Computed values

At the r2SCAN meta-GGA level, a neutral Al vacancy (2-fold site) in BaFe2Al9 (P6/mmm) (24-atom cell, from the pure elements) (remark: doubtful: it includes the strain energy of another functional's geometry) shows a formation energy of 2.14 eV.

At the r2SCAN meta-GGA level, a (010)-oriented surface of titanium tantalum oxide (TiTaO<sub>4</sub>) (P2/c) (slab thickness = 16.9 Å) shows a work function of 4.12 eV.

According to r²SCAN+D3(BJ), 1T-NbSe<sub>2</sub> (P-3m1) has a lattice constant a of 3.483 Å and a lattice constant c of 6.244 Å. As measured, NbSe2 (P-3m1) has a = 3.53, c = 6.29 Å (CdI2 type, listed with 1050 C).

At the DFT (PBEsol) level, PuIn intermetallic (P4/mmm) shows a lattice constant a of 3.106 Å, a lattice constant c of 4.935 Å, a density of 12.52 g/cm³, a mean distance to the nearest neighbour of 3.106 Å and a shortest distance between two atoms of 3.106 Å.